Computed values

Compound & Space group & Theory & Atomic volume [Å^3/atom] \\
\hline
PbBiO$_{2}$F & P2$_{1}$/m & PBEsol & 18.1 \\
Cs$_{2}$Hg$_{3}$Ge$_{2}$S$_{8}$ & P$\bar{1}$ & PBEsol & 27.8 \\
InAl$_{4}$As$_{3}$Sb$_{2}$ & Imm2 & r2SCAN & 26.5 \\
Rb$_{2}$CaSn$_{2}$Se$_{4}$ & C2/m & PBEsol & 31.0 \\
Ir2PtNiSi4 & Amm2 & N12 & 13.1 \\
Ga$_{2}$GeS & I$\bar{4}$2d & MACE-MPA-0+D3(BJ) (machine-learned potential) & 22.0 \\
IrAl$_{3}$ & Pnma & PBEsol & 15.8 \\
Mg$_{2}$TeS & Cmmm & SOGGA & 28.5 \\